DFT results

We ran r2SCAN meta-GGA on Ba2Mg6RhZn (R-3m) and found that its E above hull is 44 meV/atom, its atomisation energy per atom is 2.31 eV per atom, its density of states at the Fermi level is 0.56 per eV per atom, its unrenormalised electronic heat capacity coefficient is 13.2 mJ/(mol K²) and its mass density is 3.51 g/cm³.

We ran r2SCAN meta-GGA on BaPt$_{2}$ZnAl (I$\bar{4}$m2) and found that its V$_{zz}$ at the Pt nucleus is -13.4 ×10²¹ V/m² and its asymmetry parameter of the electric field gradient at Pt is 0.24.

We ran HSE06 + SOC on holes in InSiS3 (C2/m) and found that its Seebeck coefficient at 600 K and a carrier concentration of 1e+18 cm⁻³ is 730 uV/K, its Seebeck coefficient at 600 K and a carrier concentration of 1e+19 cm⁻³ is 531 uV/K, its Seebeck coefficient at 600 K and a carrier concentration of 1e+20 cm⁻³ is 334 uV/K and its Seebeck coefficient at 600 K and a carrier concentration of 1e+21 cm⁻³ is 140 uV/K.

We ran r2SCAN+U shifted to the HSE06 gap on CoGaRhO$_{4}$ (P4$_{1}$22) and found that its ordinary refractive index at 589 nm is 2.36 and its refractive index n$_{c}$ at 589 nm is 2.37.

When iron on the hafnium site in ordered Hf$_{0.75}$Zr$_{0.25}$O$_{2}$ (P1) (site 1a at 0.53 0.5 0.94, in the growth that favours it most) is calculated with r2SCAN with HSE06 band edges, the defect formation energy E^f for a mid-gap Fermi level is 0.36 eV.

We ran r2SCAN + SOC on electrons in the conduction band of dibarium silicide (Ba$_{2}$Si) (Pnma) (remark: The undoped crystal's own electrons and holes change the coefficient by 10 μV/K or more up to 10¹⁸ per cm³ at 300 K, up to 10¹⁹ at 600 K and up to 10²⁰ at 900 K, and the second set's often at heavier doping and lower temperature too. Those values hang on the gap, and on giving electrons and holes the same relaxation time. r2SCAN usually makes a gap too narrow. HSE06 gives these bands a gap of 0.32 eV) and found that its highest power factor normalised by the relaxation time at 900 K with a Seebeck coefficient of magnitude no less than 100 microvolts per K is 16 ×10¹⁰ W/(m K² s).

When the Mo$_{2}$C(010)/GdAlO$_{3}$(110) interface is calculated with r2SCAN+rVV10 with HSE06 band edges (remark: this method failed a lab check: a barrier's change between two metals on one substrate; 4f levels left out), the Schottky barrier Φ$_{n}$ is 2.24 eV and the Schottky barrier Φ$_{p}$ is 4.60 eV.

We ran r2SCAN+rVV10 with HSE06 band edges on the CuBr(100)/ZnSnP$_{2}$(100) interface, fit 2 (remark: not checked against measurements) and found that its valence-band offset (CuBr minus ZnSnP$_{2}$) is 0.13 eV.

We ran HSE06 hybrid DFT on nitrogen on the oxygen site in In$_{40}$O$_{60}$ glass (at.%) (remark: this method missed its lab check; a learned potential made the glass; often inside a band) and found that its σ[ε$_{vert}$(0→-1) − E$_{VBM}$] over sites is 0.30 eV.

We ran r2SCAN+rVV10 on Ba8PdBi5 (I-4) and found that its electronic density of states N(E$_{F}$) with SO coupling is 0.53 per eV per atom.

We ran r2SCAN meta-GGA on UPt4Ge12 (Im-3) and found that its V$_{zz}$ at the Pt nucleus is 6.83 ×10²¹ V/m², its asymmetry parameter of the electric field gradient at Pt is 0.00 and its asymmetry parameter of the electric field gradient at Ge is 0.28.

When the TiSi$_{2}$(001) [Fddd]/SrMg$_{2}$Bi$_{2}$(0001) interface is calculated with r2SCAN+rVV10 with HSE06 band edges (remark: this method failed a lab check: a barrier's change between two metals on one substrate), the Schottky barrier Φ$_{p}$ is 0.03 eV.

When Pnnm FeP2(010) on P3121 AlAsO4(01-12) is calculated with r2SCAN+rVV10, the separation work is 1.19 J/m^2 and the dipole-induced potential shift at the interface is 0.06 eV.

When Co$_{2}$Ni$_{9}$Ir (P4/mmm) is calculated with r2SCAN meta-GGA, the V$_{zz}$ at the Ir nucleus is -3.29 ×10²¹ V/m² and the asymmetry parameter of the electric field gradient at Ir is 0.00.

We ran HSE06 + SOC on Ba$_{2}$MgAs$_{2}$ (Cmc2$_{1}$) and found that its undoped electrical conductivity over relaxation time along the a axis at 600 K is 9.4e-06 ×10¹⁸ per Ω m s, its intrinsic b-axis conductivity normalised by the relaxation time τ at 600 K is 2.3e-06 ×10¹⁸ per Ω m s and its intrinsic σ/τ along c at 600 K is 3.3e-06 ×10¹⁸ per Ω m s.

When LiZn(CO$_{3}$)(OH) (Pmn2$_{1}$) (at 300 K) is calculated with r2SCAN meta-GGA, the median group velocity of heat-carrying phonons along the direction of highest thermal conductivity is 2.5 km s⁻¹.

We ran r2SCAN meta-GGA on Y2IrGeSi (C2/m) and found that its V$_{zz}$ at the Ir nucleus is 13.4 ×10²¹ V/m², its asymmetry parameter of the electric field gradient at Ir is 0.34, its magnitude of the Ir quadrupole coupling constant is 265 MHz and its maximum iridium nuclear quadrupole resonance (NQR) frequency is 135 MHz.

We ran DD-RSH-CAM on tungsten on the tantalum site in orthorhombic zinc tantalate (site 4c at 0 0.44 0.25) and found that its (0/-1) charge transition level above the VBM is 4.78 eV and its (0/-1) charge transition level below the CBM is 0.97 eV.

We ran HSE06 hybrid DFT on RbTl2HoBr6 (R3) (remark: 4f levels left out) and found that its theoretical band gap including spin-orbit coupling is 4.36 eV and its theoretical direct gap E$_{g}$,dir with spin-orbit coupling included is 4.48 eV.

We ran r2SCAN with HSE06 band edges on vanadium on the lithium site in Li$_{7}$NbO$_{6}$ (R3) (site 9b at 0.01 0.39 0.46) (remark: The perfect crystal gains by a distortion that a defect or a carrier set off in another calculation, so it is probably unstable at 0 K, and these numbers are for the undistorted form) and found that its (+2/+1) charge transition level below the CBM is 1.65 eV.

When the 193Ir Mössbauer effect in Zr$_{5}$Ir$_{2}$ (C2/c) is calculated with r2SCAN meta-GGA, the Ir Mössbauer ΔE$_{Q}$ is 4.11 mm/s, the V$_{zz}$ at the Ir nucleus is 24.1 ×10²¹ V/m² and the asymmetry parameter of the electric field gradient at Ir is 0.82.

We ran HSE06 + SOC on electrons in the conduction band of YWC$_{2}$ (Pnma) and found that its Seebeck coefficient at 300 K and a carrier concentration of 1e+18 cm⁻³ is 0 uV/K, its Seebeck coefficient at 300 K and a carrier concentration of 1e+19 cm⁻³ is 0 uV/K, its Seebeck coefficient at 300 K and a carrier concentration of 1e+20 cm⁻³ is 0 uV/K and its Seebeck coefficient at 300 K and a carrier concentration of 1e+21 cm⁻³ is 1 uV/K.

We ran r2SCAN+rVV10 with HSE06 band edges on the LaMg$_{3}$(100)/monoclinic BiVO$_{4}$(010) interface (remark: this method failed a lab check: a barrier's change between two metals on one substrate) and found that its Schottky barrier Φ$_{n}$ is -0.03 eV.

We ran r2SCAN+rVV10 on HfSi$_{2}$(010) on top of In(001) (remark: the work of separation and contact potential missed their lab checks) and found that its separation work is 1.87 J/m^2 and its contact potential difference (CPD) is 0.32 eV.

We ran r2SCAN meta-GGA on NiAs$_{2}$O (C2/m) and found that its V$_{zz}$ at the Ni nucleus is 2.57 ×10²¹ V/m², its asymmetry parameter of the electric field gradient at Ni is 0.44, its magnitude of the Ni quadrupole coupling constant is 10.1 MHz, its maximum nickel nuclear quadrupole resonance (NQR) frequency is 5.19 MHz, its V$_{zz}$ at the O nucleus is -7.33 ×10²¹ V/m² and its asymmetry parameter of the electric field gradient at O is 0.73.

When Sr$_{3}$Ta$_{2}$MoO$_{9}$ (P$\bar{3}$m1) is calculated with r2SCAN meta-GGA, the spin-wave stiffness constant D is 918 meV Å² and the exchange stiffness constant is 3.7 pJ/m.

We ran r2SCAN+rVV10 on LaB (Cmcm) and found that its ħω_p is 4.52 eV, its root-mean-square Fermi velocity is 4.94 ×10⁵ m/s, its product of resistivity and mean free path is 13.0 ×10⁻¹⁶ Ω m², its minimum unscreened plasma frequency is 1.97 eV, its ħω_p (max) is 6.62 eV and its product of bulk resistivity and mean free path (ρ$_{0λ}$) along the optimal axis is 6.54 ×10⁻¹⁶ Ω m².

We ran r2SCAN meta-GGA on RhAu$_{2}$Zn$_{4}$ (I4/mmm) and found that its V$_{zz}$ at the Au nucleus is -7.76 ×10²¹ V/m², its asymmetry parameter of the electric field gradient at Au is 0.00, its magnitude of the Au quadrupole coupling constant is 103 MHz and its maximum gold nuclear quadrupole resonance (NQR) frequency is 51.3 MHz.

When body-centered cubic sodium is calculated with revTPSS, the B$_{0}$ is 8 GPa. Experimentally, it has a bulk modulus of 6.4 GPa (298 K, isothermal).

We ran r2SCAN+rVV10 on K3NpSb3Se8 (R-3m) and found that its atomisation energy per atom is 3.47 eV per atom and its mass density is 4.88 g/cm³.

We ran r2SCAN + SOC on holes in tetradymite-type Bi$_{2}$Te$_{2}$Se (remark: The undoped crystal's own electrons and holes change the coefficient by 10 μV/K or more up to 10¹⁸ per cm³ at 300 K, up to 10¹⁹ at 600 K and up to 10²⁰ at 900 K, and the second set's often at heavier doping and lower temperature too. Those values, of which some even have their sign reversed, hang on the gap, and on giving electrons and holes the same relaxation time. r2SCAN usually makes a gap too narrow. HSE06 gives these bands a gap of 0.27 eV) and found that its Seebeck coefficient at 900 K and a carrier concentration of 1e+18 cm⁻³ is -5 uV/K.

When Ba$_{4}$AlSn$_{3}$ (Pmm2) is calculated with r2SCAN meta-GGA, the V$_{zz}$ at the Al nucleus is -1.06 ×10²¹ V/m², the asymmetry parameter of the electric field gradient at Al is 0.28, the magnitude of the Al quadrupole coupling constant is 3.77 MHz and the maximum aluminum nuclear quadrupole resonance (NQR) frequency is 1.11 MHz.